Calculated properties

* bare W(110) vs. β-Si<sub>3</sub>N<sub>4</sub>(0001) (6.0 nm⁻² OH, 6.0 nm⁻² NH), initial uptake of tetrakis(dimethylamido)hafnium after the inhibitor butanal (100 Pa; a layer with a one-molecule gap in each cell wherever it stays), precursor supplied at 10 Pa: transition-state theory on r2SCAN+rVV10 (no better than guessing on published processes) (remark: this method missed its lab check on sticking probabilities; first steps on ideal surfaces, not a film's selectivity; the limits are for a further step that takes 1 s or no time; the slab has a lower form; this approach missed its lab check on selectivity; uptake on W(110) may be too high) lower end of the estimated range of log10 of the W(110) versus hydroxylated Si<sub>3</sub>N<sub>4</sub> uptake-rate ratio at 150 °C -4.1, lower end of the estimated range of log10 of the W(110) versus hydroxylated Si<sub>3</sub>N<sub>4</sub> uptake-rate ratio at 250 °C -5.4, lower end of the estimated range of log10 of the W(110) versus hydroxylated Si<sub>3</sub>N<sub>4</sub> uptake-rate ratio at 350 °C -6.1, upper bound on log10 of the W(110):hydroxylated Si<sub>3</sub>N<sub>4</sub> uptake-rate ratio at 150 °C -1.2, upper bound on log10 of the W(110):hydroxylated Si<sub>3</sub>N<sub>4</sub> uptake-rate ratio at 250 °C -3.0, upper bound on log10 of the W(110):hydroxylated Si<sub>3</sub>N<sub>4</sub> uptake-rate ratio at 350 °C -4.2